Simulation summary

At the r2SCAN+rVV10 level, GaIn7Se7Zr (P3m1) shows a DOS near EF (about ±0.4 eV) of 0.340 states/eV per atom. At the r²SCAN level, Sc2InN3 (I4/mmm) shows a lattice parameter a of 3.223 Å, a c of 13.75 Å, a density ρ of 5.738 g/cm3, an avg. NN distance rNN of 2.237 Å, a shortest bond length from Sc to its first coordination sphere of 2.216 Å and a distance from scandium to the furthest atom in its first coordination sphere of 2.308 Å. According to PBEsol0, CO8Si2Sn (C2) ((001) plane strained biaxially by -2.25%, remaining dimensions unchanged) (remark: doubtful: it includes the strain energy of another functional's geometry) has a strain energy per atom of -4.527 meV per atom. According to GGA-PBEsol, As2Ni2Sr (P4/nmm) (cell parameters taken from SrPt2As2) has an avg. NN distance rNN of 2.655 Å and a mean first-shell distance at the Ni site of 2.515 Å. At the PBE+D4 level, BN (F-43m) (+3% uniaxial strain along [111]) shows a lowest optical-branch frequency at the BZ center (negative for an imaginary mode) of 951.8 cm-1. According to SevenNet-0 (machine-learned potential), MgPb (P4/mmm) (+3.6% biaxial strain parallel to (001)) (remark: doubtful: it relaxed to a cell whose proportions differ from the given one's by over 8%) has a lowest optical-branch frequency at the BZ center (negative for an imaginary mode) of 115.4 cm-1. According to SevenNet-0 (machine-learned potential), LuO4Ta (P21/c) has a Hill-averaged shear modulus GH of 52.73 GPa, an E_VRH of 128.7 GPa, a Poisson's ratio (Voigt–Reuss–Hill average) of 0.220, a polycrystalline longitudinal sound velocity of 3.978 km s⁻¹, a shear sound speed (polycrystalline) of 2.383 km s⁻¹ and a θD from the mean sound velocity of 338.1 K. According to GGA-PBEsol, hcp In (P63/mmc) (remark: doubtful) has an average Fermi velocity of 13.35 10⁵ m/s. At the GGA-PBE level, O5WZr (Pmm2) (under 5 GPa) shows a lattice parameter a of 3.805 Å, a unit-cell parameter b of 7.662 Å, a c of 6.270 Å, a density ρ of 6.451 g/cm3, an avg. NN distance rNN of 1.889 Å and a shortest bond length from Zr to its first coordination sphere of 1.958 Å. At the r2SCAN+D3(BJ) level, W2Mo2S5Se3 (P3m1) (+3.6% biaxial strain in the (0001) plane) shows a lowest optical-branch frequency at the BZ center (negative for an imaginary mode) of 17.12 cm-1. According to DFT-LDA, GeSi3TiV (C2) has a DOS near EF (about ±0.2 eV) of 0.354 states/eV per atom. According to HSE, In2Ga2PBi3 (Pmm2) has a computed bandgap of 0.00 eV.